| formula | space group | case | experiment | theory | remark | result |
|---|---|---|---|---|---|---|
| VTiZrN | P-6m2, hexagonal | -3% equibiaxial strain in (0001) | - | DFT-PBE | - | density of states within about 0.2 eV of the Fermi energy 1.057 states/eV per atom |
| NbTi2BaO6 | R32, rhombohedral | P = 6 GPa | - | DFT-r2SCAN | - | density of states within about 0.2 eV of the Fermi energy 0.774 states/eV per atom |
| Ni2Pd2SiGe3 | Pm, monoclinic | -2% equibiaxial strain in (001) | - | DFT-PBEsol | - | density of states within about 0.2 eV of the Fermi energy 0.300 states/eV per atom; E_strain 8.131 meV per atom; mean in-plane stress (negative in compression) -4.483 GPa |
| Er | Fm-3m | -1.6% uniaxial strain along [001] | unstrained Er (phase not stated): ordered moment = 9 μB (for Er, 4.2 K, neutron diffraction) | r2SCAN+D4 | - | density of states within about 0.2 eV of the Fermi energy 4.952 states/eV per atom; spin polarisation near the Fermi level -71.30 %; maximum local spin moment 2.678 Bohr magnetons |
| Al6MoNb | P-6m2, hexagonal | P = 2.5 GPa | - | DFT-PBE | - | density of states within about 0.2 eV of the Fermi energy 0.634 states/eV per atom |
| PbTi2NbO6 | P4/mmm | - | - | DFT-PBEsol | - | density of states within about 0.2 eV of the Fermi energy 0.868 states/eV per atom; maximum local spin moment 0.001 Bohr magnetons |
| ReMoTe4 | P-6m2, hexagonal | - | - | PBE+D3(BJ) | - | density of states within about 0.2 eV of the Fermi energy 0.560 states/eV per atom; spin polarisation near the Fermi level 25.89 %; maximum local spin moment 0.513 Bohr magnetons |
| Ga3P2Sb | P3m1, trigonal | -2% equibiaxial strain in (0001) | - | DFT-PBEsol | - | density of states within about 0.2 eV of the Fermi energy 0.075 states/eV per atom; E_strain 9.588 meV per atom; mean in-plane stress (negative in compression) -3.278 GPa |
| Al2Ti4CN | P-3m1, trigonal | -3.6% equibiaxial strain in (10-10) | - | DFT-PBEsol | - | density of states within about 0.2 eV of the Fermi energy 0.429 states/eV per atom; E_strain 40.39 meV per atom; mean in-plane stress (negative in compression) -14.16 GPa |
| YTe3 | Cmcm, orthorhombic | applied [010]–[001] shear of +3% | - | PBE+D3(BJ) | - | density of states within about 0.2 eV of the Fermi energy 0.238 states/eV per atom; E_strain 1.561 meV per atom; shear stress component 0.571 GPa |
| NiCu5Al2 | R-3m | - | - | revTPSS | - | density of states within about 0.2 eV of the Fermi energy 0.316 states/eV per atom |
| FeCu4 | R-3m | - | - | PBE+rVV10L | - | density of states within about 0.2 eV of the Fermi energy 0.520 states/eV per atom; spin polarisation near the Fermi level -36.39 %; maximum local spin moment 2.536 Bohr magnetons |
| NbHfSi4 | Amm2, orthorhombic | - | - | WC | - | density of states within about 0.2 eV of the Fermi energy 0.467 states/eV per atom |
| TiMoSe3Te | - | two-dimensional (2D) nanosheet, at the lattice parameters of ZrTiSe3Te | - | DFT-PBE | - | density of states within about 0.2 eV of the Fermi energy 0.685 states/eV per atom |
| Ru3LaSi2 | P6/mmm, hexagonal | +3% equibiaxial strain in (0001) | - | DFT-PBE | - | density of states within about 0.2 eV of the Fermi energy 0.688 states/eV per atom; E_strain 8.524 meV per atom; mean in-plane stress (negative in compression) 2.093 GPa |
| InSn | Cmme | at 1 GPa | - | DFT-r2SCAN | - | density of states within about 0.2 eV of the Fermi energy 0.440 states/eV per atom; Fermi-surface average of v_F 11.12 10⁵ m/s |
| ordered Al0.5Ga0.5 | P4/mmm, tetragonal | P = 2 GPa | - | DFT-PBEsol | - | density of states within about 0.2 eV of the Fermi energy 0.384 states/eV per atom; Fermi-surface average of v_F 14.64 10⁵ m/s |
| Al2NiCo | P4/mmm, tetragonal | P = 4.5 GPa | - | rSCAN | - | density of states within about 0.2 eV of the Fermi energy 0.481 states/eV per atom; Fermi-surface average of v_F 4.227 10⁵ m/s |
| Pd2Ge | P6_3/mmc, hexagonal | P = 7.5 GPa | - | WC | - | density of states within about 0.2 eV of the Fermi energy 0.476 states/eV per atom |
| zinc-blende GaBi | F-43m | - | - | DFT-PBEsol | - | density of states within about 0.2 eV of the Fermi energy 0.106 states/eV per atom |
| NiFeP2I2 | Pm, monoclinic | P = 6 GPa | - | r2SCAN+rVV10 | - | density of states within about 0.2 eV of the Fermi energy 0.472 states/eV per atom |
| TaBiBa2O6 | P4/mmm, tetragonal | P = 5 GPa | - | DFT-PBE | doubtful | density of states within about 0.2 eV of the Fermi energy 0.089 states/eV per atom |
| TaRuBa2O6 | Fm-3m, cubic | ε_[001] = +3%, uniaxial | - | DFT-PBEsol | - | density of states within about 0.2 eV of the Fermi energy 0.353 states/eV per atom; spin polarisation near the Fermi level -76.03 %; maximum local spin moment 0.735 Bohr magnetons; E_strain 9.328 meV per atom; tension-positive uniaxial stress 7.761 GPa |
| VTi2ZrC4 | Pmmm, orthorhombic | - | - | DFT-PBEsol | - | density of states within about 0.2 eV of the Fermi energy 0.320 states/eV per atom |